Calculated properties

| formula | system | method | remark | elastic constant C44 [GPa] | elastic constant C55 [GPa] | elastic constant C66 [GPa] |
|---|---|---|---|---|---|---|
| HfO2 (polar orthorhombic Pca2₁) doped with Be on 3.12% of the cation sublattice and charge-balanced by vacancies on 1.56% of O sites | biaxially strained (+2%) (001) film, one Hf31BeO63 special quasi-random supercell, monodomain state, direction 1 the long axis and direction 3 the polar axis, with P measured from fluorite | r2SCAN | not checked against measurements | 84 | 50 | 97 |